First-principles data

When the (100) facet of zirconium titanium silicide (ZrTiSi2) (space group Pmn21) (3.7 Å thick film) is calculated with LDA (remark: doubtful: it includes the strain energy of another functional's geometry), the surface energy is 2.31 J/m2.

We ran r²SCAN on hafnium titanium nitride (HfTi6N7) (space group P-1) and found that its electronic density of states near the Fermi level (within about 0.4 eV) is 0.402 states/eV per atom.

When the (001) rock-salt zirconium nitride surface (space group Fm-3m) (4.6 Å thick film) is calculated with GGA-PBEsol, the surface energy is 1.64 J/m2.

When gallium aluminum sulfide (GaAlS3) (space group R-3) is calculated with GGA-PBEsol, the a is 6.075 Å, the c-axis length is 16.44 Å, the crystal density is 3.658 g/cm^3, the mean nearest-neighbour (NN) spacing is 2.373 Å and the mean nearest-neighbour (NN) distance of aluminum for a coordination number of 6 is 2.404 Å.

When HgCd2Mg2Te3Se2 (space group C2) is calculated with r²SCAN, the volume per atom is 31.9 Å3/atom.

When a film with its surfaces parallel to the (100) planes of tantalum boride (Ta3B2) (approximately 9 Å thick) is calculated with GGA-PBE, the work function is 4.17 eV.

We ran GGA-PBEsol on the (101) facet of platinum germanide (PtGe4) (space group P4/nbm) (5.7 Å thick film) and found that its theoretical energy band gap is 0.00 eV.

When hafnium tantalum selenide (HfTaSe4) (space group P2/m) is calculated with rev-vdW-DF2, the theoretical energy band gap is 0.00 eV.

When the (010) surface of BiSb3Se2Te4 (space group Cm) (8.4 Å film) is calculated with GGA-PBEsol, the ionization energy is 4.88 eV.

We ran PBE+D3(BJ) on a sheet of SbNbSe4 (space group P2/m) (1 layer) and found that its mean nearest-neighbour (NN) spacing is 2.625 Å, its distance between the outermost atomic planes is 3.167 Å, its a is 3.666 Å and its b-axis lattice constant is 6.746 Å.

When Si2CGe (space group Pmc21) is calculated with GGA-PBE, the volume per atom is 15.3 Å3/atom.

We ran LDA on a neutral Cu-site vacancy (VCu) in Al-Cu compound AlCu (space group P4/mmm) (32-site supercell) and found that its electronic density of states near the Fermi level (within about 0.4 eV) is 0.281 states/eV per atom.